MoW4Si10 [C2/m]; MACE-MPA-0 (machine-learned potential); bulk modulus B0 298 GPa
Ru2Sc3Mg [P4/mmm], (110) slab, 9.1 Å thick film; r²SCAN+D3(BJ)-ATM; work function φ 3.89 eV
scheelite-type SrMoO4 [I41/a], Ag substituting for Sr, 1 in 4; r2SCAN meta-GGA; lattice constant a 5.389 angstrom; unit-cell edge length c 11.75 angstrom; mean distance between the dopant and its 8 nearest neighbours 2.547 angstrom; atomic volume change ΔΩ/Ω0 -2.833 %
wurtzite boron monophosphide, Cr_{B}, 1 of 36 replaced; HSE06 hybrid DFT; calculated largest spacing between adjacent energy levels near the Fermi level 0.217 eV; calculated HOMO-LUMO gap 0.000 eV; net spin magnetization integrated over the cell 3 μB; maximum atom-resolved spin moment 2.736 μB; vs experiment: undoped BP (F-43m): band gap 2.0 eV (298 K)
NiV2Si2 [C2/m]; PET-OMat-S (machine-learned potential); volume per atom 12.8 A^3/atom
Nb5SeO [Cmmm]; r²SCAN+rVV10; density of states within about 0.4 eV of the Fermi energy 0.664 states/eV per atom
ZrCoNiZn [F-43m], (110) surface, 8.5 Å film; OFR2; density of states within about 0.2 eV of the Fermi energy 0.707 states/eV per atom
PbZrO3 [P21/c], (010) surface, 11.1 Å film; MACE-MPA-0 (machine-learned potential); surface formation energy 0.69 J/m^2
Fe3TiC [Pm-3m]; HSE06 hybrid DFT; density of states within about 0.4 eV of the Fermi energy 0.223 states/eV per atom
RaB2PbO6 [R-3], Si substituting for B, 1 in 8; r2SCAN meta-GGA; mean distance between the dopant and its 3 nearest neighbours 1.699 angstrom; atomic volume change ΔΩ/Ω0 1.377 %
PdTi6Sb [Pm-3]; LAK (remark: doubtful: it includes the strain energy of another functional's geometry); ΔHf -0.28 eV atom⁻¹
TaNbI6Br2 [C2]; r²SCAN+rVV10 (remark: doubtful); hole conductivity effective mass (directional harmonic mean) 0.727 m0
yttrium(III) iodide [R-3], atomically thin sheet, 1-layer; MACE-MPA-0+D3(BJ) (machine-learned potential); ΔHf -1.71 eV atom⁻¹
Zn3Au4Ni [P4/mmm], (110) slab, 8.8 Å thick film; r2SCAN meta-GGA (remark: doubtful); density of states within about 0.2 eV of the Fermi energy 0.370 states/eV per atom
ScZr7 [Immm]; HSE06 hybrid DFT; density of states within about 0.2 eV of the Fermi energy 0.439 states/eV per atom
Ti2Hf3C2N3 [Imm2], (010) slab, 6.7 Å thick film; HSE12; calculated energy band gap 0.00 eV